Calculated properties

| Compound | Symmetry | System | Theory | Remark | Energy relative to the ordered Imm2 structure [meV atom⁻¹] |
|---|---|---|---|---|---|
| monoclinic In3AsSb2 | No. 8 | P1 ordering, 50% unlike pairs | GGA-PBE | - | 4.554 |
| In2AuSb3 | Cm | Cm order | LAK | doubtful: it includes the strain energy of another functional's geometry | -5.660 |
| orthorhombic lutetium yttrium aluminum oxide LuYAl2O6 | No. 51 | Pmma ordering, 33% unlike pairs | GGA-PBEsol | - | 0.967 |
| tetragonal barium strontium zirconium oxide BaSrZr2O6 | No. 123 | P4/mmm ordering, 67% unlike pairs | r²SCAN+rVV10 | doubtful: it includes the strain energy of another functional's geometry | 12.54 |
| monoclinic Sn3SSeTe | No. 5 | C2 ordering, 71% unlike pairs | B3LYP | doubtful: it includes the strain energy of another functional's geometry | -2.840 |
| tetragonal indium gallium aluminum nitride In2Ga2AlN5 | No. 119 | - | PET-OMAD-S (machine-learned potential) | - | 2.564 |
| monoclinic gallium aluminum phosphide Ga2AlP3 | No. 8 | - | GFN1-xTB (tight binding) | - | 2.693 |
| orthorhombic barium strontium lead oxide BaSrPb2O6 | No. 51 | Pmma ordering, 33% unlike pairs | GGA-PBEsol | - | 2.733 |